r2SCAN+rVV10 run on ordered BeTe0.6Se0.4 [I-4m2] (remark: with most of the surface rearranged) finished: elongation of the equilibrium shape = 1.14, flatness of the equilibrium shape = 1, share of the equilibrium shape on its main form of face = 45 %, mean surface energy of the equilibrium shape = 0.64 J/m², formation energy of a 5 nm particle = -0.515 eV per atom, sphericity of the equilibrium shape = 0.91
DFT-r2SCAN run on Nb3In [Pm-3n] finished: elongation of the equilibrium shape = 1, flatness of the equilibrium shape = 1, share of the equilibrium shape on its main form of face = 54 %, mean surface energy of the equilibrium shape = 1.936 J/m², formation energy of a 5 nm particle = 0.225 eV per atom, sphericity of the equilibrium shape = 0.98
DFT-r2SCAN run on Tm3RhGe2 (thulium rhodium germanide) [Pnma] finished: elongation of the equilibrium shape = 1.08, flatness of the equilibrium shape = 1.118, share of the equilibrium shape on its main form of face = 37 %, mean surface energy of the equilibrium shape = 1.26 J/m², formation energy of a 5 nm particle = -0.778 eV per atom, sphericity of the equilibrium shape = 0.93
r2SCAN+rVV10 run on Sr6Ru3O14 [P3] finished: elongation of the equilibrium shape = 1, flatness of the equilibrium shape = 1, share of the equilibrium shape on its main form of face = 52 %, mean surface energy of the equilibrium shape = 0.70 J/m², formation energy of a 5 nm particle = -2.124 eV per atom, sphericity of the equilibrium shape = 0.92
DFT-r2SCAN run on G-phase Ti6Co7Al16 finished: elongation of the equilibrium shape = 1, flatness of the equilibrium shape = 1, mean surface energy of the equilibrium shape = 2.062 J/m², formation energy of a 5 nm particle = -0.272 eV per atom, sphericity of the equilibrium shape = 0.98
DFT-r2SCAN run on Nb2Ge (niobium germanide) [Pnma] finished: elongation of the equilibrium shape = 1.01, flatness of the equilibrium shape = 1.044, share of the equilibrium shape on its main form of face = 28 %, mean surface energy of the equilibrium shape = 2.16 J/m², formation energy of a 5 nm particle = -0.220 eV per atom, sphericity of the equilibrium shape = 0.95
DFT-r2SCAN run on Hf2Nb2C3 [C2/m] finished: elongation of the equilibrium shape = 1.03, flatness of the equilibrium shape = 1.05, share of the equilibrium shape on its main form of face = 61 %, mean surface energy of the equilibrium shape = 2.192 J/m², formation energy of a 5 nm particle = -0.592 eV per atom, sphericity of the equilibrium shape = 0.84
DFT-r2SCAN run on Bi2Ir2O7 [Fd-3m] finished: elongation of the equilibrium shape = 1, flatness of the equilibrium shape = 1, mean surface energy of the equilibrium shape = 1.186 J/m², formation energy of a 5 nm particle = -0.994 eV per atom, sphericity of the equilibrium shape = 0.96
DFT-r2SCAN run on GaRuO4 [P21/c] finished: elongation of the equilibrium shape = 1.44, flatness of the equilibrium shape = 1.02, mean surface energy of the equilibrium shape = 1.202 J/m², formation energy of a 5 nm particle = -1.360 eV per atom
r2SCAN+rVV10 run on Sr3Fe2O5 (strontium iron oxide) [Immm] finished: elongation of the equilibrium shape = 1.02, flatness of the equilibrium shape = 1.15, share of the equilibrium shape on its main form of face = 34 %, mean surface energy of the equilibrium shape = 1.035 J/m², formation energy of a 5 nm particle = -2.323 eV per atom, sphericity of the equilibrium shape = 0.89
DFT-r2SCAN run on Sc5ZrN4 (scandium zirconium nitride) [C2/m] finished: elongation of the equilibrium shape = 1.01, flatness of the equilibrium shape = 1.09, share of the equilibrium shape on its main form of face = 62 %, mean surface energy of the equilibrium shape = 1.315 J/m², formation energy of a 5 nm particle = -1.537 eV per atom, sphericity of the equilibrium shape = 0.82
r2SCAN+rVV10 run on chalcopyrite MgSnSb2 finished: elongation of the equilibrium shape = 1, flatness of the equilibrium shape = 1, share of the equilibrium shape on its main form of face = 29 %, mean surface energy of the equilibrium shape = 0.61 J/m², formation energy of a 5 nm particle = -0.027 eV per atom, sphericity of the equilibrium shape = 0.97
DFT-r2SCAN run on Y3AlN2 [P63/mmc] finished: elongation of the equilibrium shape = 1.41, flatness of the equilibrium shape = 1, share of the equilibrium shape on its main form of face = 51 %, mean surface energy of the equilibrium shape = 1.241 J/m², formation energy of a 5 nm particle = -1.174 eV per atom, sphericity of the equilibrium shape = 0.93
DFT-r2SCAN run on Gd6FeBi2 intermetallic [P-62m] finished: elongation of the equilibrium shape = 1.15, flatness of the equilibrium shape = 1, share of the equilibrium shape on its main form of face = 42 %, mean surface energy of the equilibrium shape = 0.91 J/m², formation energy of a 5 nm particle = -0.346 eV per atom, sphericity of the equilibrium shape = 0.96
DFT-r2SCAN run on Sr4Fe3O10 (strontium iron oxide) [I4/mmm] finished: elongation of the equilibrium shape = 1, flatness of the equilibrium shape = 1.466, share of the equilibrium shape on its main form of face = 44 %, mean surface energy of the equilibrium shape = 0.84 J/m², formation energy of a 5 nm particle = -2.297 eV per atom, sphericity of the equilibrium shape = 0.83
r2SCAN+D4 run on Si2Se [Cmcm] finished: elongation of the equilibrium shape = 1.22, flatness of the equilibrium shape = 5.98, share of the equilibrium shape on its main form of face = 78 %, mean surface energy of the equilibrium shape = 0.29 J/m², formation energy of a 5 nm particle = -0.109 eV per atom, sphericity of the equilibrium shape = 0.54